Within DFT-r2SCAN, PtCo$_5$WTi [Pmm2] is found to have a bulk modulus B$_0$ of 270 GPa.
Within DFT-r2SCAN, tetragonal CuSrO$_2$ is found to have a Debye temperature Θ$_D$ from the average sound velocity of 499.6 K.
Within OFR2, BiInCuNi$_3$ [P$\bar{6}$m2] is found to have a theoretical E$_{gap}$ of 0.00 eV.
Within PBEsol+DMFT, MnPd [P4/mmm] (remark: not the ground state) is found to have a largest long-lived d-shell local moment in the paramagnetic state of 3.935 Bohr magnetons and a max. instantaneous d moment of 4.021 Bohr magnetons.
TiNbW2Ru4Co8 [I4mm] was studied in SevenNet-l3i5 (machine-learned potential), where its bulk modulus B$_0$ equals 231 GPa.
HgMgTe$_2$ [Amm2] was studied in TASK, where its electron band mass equals 0.11 m_0.
Within r2SCAN+rVV10, Tl2SnF2Cl4 [C2/m] is found to have a theoretical E$_{gap}$ of 3.28 eV.
GaAu$_2$NiSc$_4$ [R$\bar{3}$m] was studied in r2SCAN+rVV10, where its DOS near E$_F$ (about ±0.2 eV) equals 0.600 states/eV per atom.
Within DFT-PBEsol, Lu$_4$CSeS [Imma] (on the lattice of Y4CSeS) is found to have a DOS near E$_F$ (about ±0.4 eV) of 0.529 states/eV per atom.
Within MACE-MPA-0 (machine-learned potential), rock-salt ScP is found to have a polycrystalline longitudinal sound velocity of 7.710 km s⁻¹, a shear sound speed (polycrystalline) of 4.683 km s⁻¹ and a Debye temperature Θ$_D$ from the average sound velocity of 580.0 K.
In experiments on unstrained HgSe (zinc blende, F-43m), the electron mass is 0.03 m_e. HgSe [P3221] (+0.8% uniaxial strain along [1-100]) was studied in TASK, where its electron band mass equals 0.52 m_0.
Sn$_2$Ga$_3$PdMg$_3$ [P$\bar{6}$2m] was studied in DFT-r2SCAN, where its formation energy equals -0.24 eV atom⁻¹.
W$_4$Nb$_2$C$_3$N$_3$ [P3m1] was studied in DFT-HSE06, where its bulk modulus B$_0$ equals 385 GPa.
Mn$_2$WVTa$_4$ [P4/mmm] (+2% biaxial strain in the (001) plane) was studied in PET-MAD-S 1.6 (machine-learned potential), where its strain energy E$_s$ equals 16.84 meV/atom and its ⟨σ$_∥$⟩ (tension positive) equals 8.672 GPa.
Within DFT (LDA), Sb$_3$Te$_4$ [R$\bar{3}$m] (on the lattice of Sb3Se4) is found to have a theoretical E$_{gap}$ of 0.00 eV.
LuAlTa2N4O2 [Fmm2] was studied in DFT-PBEsol, where its R at 589 nm equals 33.35 %, its refractive index at 589 nm equals 3.606, its imaginary refractive index (589 nm) equals 0.655, its refractive index at 193 nm equals 1.975 and its imaginary refractive index (193 nm) equals 1.663.